DFT results

fluorinated bixbyite In2O3(111), with 10.1 F per nm², recoil ejection of O from the surface, kick along the outward normal to the O atom, which has 4 O-In bonds to the surface and lies 2.36 Å below the highest atom, 1.78 nm² cell at 0 K, one trajectory after a recoil of 8.522 eV
functional: r²SCAN molecular dynamics
outward z-displacement of O at time 66.39 fs: 3.57 Å
outward z-displacement of O at time 84.39 fs: 4.01 Å